First-principles data

Q: What does GGA-PBEsol give for S_Br in K₂OsBr₆ (space group Fm3̄m) (1/24 substitution)?
A: The mean distance from the doped site to its nearest neighbour is 2.114 Å and the change in volume per atom is -1.463 %.

Task: estimate the GGA-PBEsol result for Ga_Si (4-fold site) in Si₂CGe (space group P3m1) (1/18 substitution) (remark: doubtful).
Answer: mean distance from the doped site to its nearest neighbour 2.019 Å

Q: What does GGA-PBE give for S_Br (site 2 of 2) in Cs₂SnBr₃I₃ (space group Fmm2) (1/12 substitution)?
A: The mean distance from the doped site to its nearest neighbour is 2.477 Å and the change in volume per atom is 1.541 %.